Calculated properties

Crystal  System  Functional  Remark  Total energy of the corresponding bulk phase relative to the bulk m-phase (P21/c) [meV per cation]
unsupported 4-cation-layer (001) slab cleaved from ferroelectric o-HfO2 (Pca21)  c is the polar axis, 2 O per 26 Å² exchanged for F on each surface (2 F per O), faces assigned from the as-cleaved polarization  r²SCAN on r²SCAN+rVV10 geometries  not checked against measurements  61.7
substrate-free Hf0.5Zr0.5O2 film 3 cation layers thick, cut parallel to the (101) plane of the tetragonal P42/nmc crystal  4 O replaced (2 F for each) per 45 Å² surface cell per side, layer-by-layer Hf/Zr ordering, indices of the 3.6 × 3.6 × 5.2 Å bulk cell  LDA on r²SCAN+rVV10 geometries  not checked against measurements  84.7
substrate-free ZrO2 film 8 cation layers thick, cut parallel to the (112) plane of the tetragonal P42/nmc crystal  indexed in a 3.6 × 3.6 × 5.2 Å basis, double-sided HCl adsorption, 3 per side per 37 Å² cell  LDA on r²SCAN+rVV10 geometries  not checked against measurements  54.7